## Sc3AsTe2 in C2/c, #15, V(Sc)⁰ (site 1 of 2), 36-atom cell, chemical potentials of the pure elements
r²SCAN results
formation energy E_f: 1.1 eV

## Cs3RbBr4 in I4/mmm, neutral O interstitial, 32-atom cell, from the pure elements
SevenNet-0+D3(BJ) (machine-learned potential) results
formation energy E_f: 0.7 eV

## TaNb2Si2 in P4/mbm, neutral Ta vacancy, 30-atom cell, from the pure elements
LDA results
formation energy E_f: 2.3 eV

## MnAuO3 in P21/m, neutral H interstitial, 30-atom cell, from the pure elements
vdW-DF-cx results
remark: not the ground state; doubtful: it includes the strain energy of another functional's geometry
formation energy E_f: -0.7 eV

## La3Ag5Zn6 in C2/m, #12, V(La)⁰ (18-fold site), 28-atom cell, chemical potentials of the pure elements
r²SCAN results
formation energy E_f: 2.7 eV

## ZrSi3O8 in Cmmm, #65, V(O)⁰ (next to 3 Si), 24-atom cell, chemical potentials of the pure elements
SCAN results
remark: doubtful: it includes the strain energy of another functional's geometry
formation energy E_f: 6.5 eV

## Ti2Ir2Co2GaAl in P-4m2, #115, Co(Ti)⁰ (site 2 of 2), 32-atom cell, chemical potentials of the pure elements
PBEsol results
formation energy E_f: 2.2 eV

## Tl2CuAsO4 in P2_1, #4, V(Tl)⁰ (4-fold site), 32-atom cell, chemical potentials of the pure elements
TM results
remark: doubtful: it includes the strain energy of another functional's geometry
formation energy E_f: 2.1 eV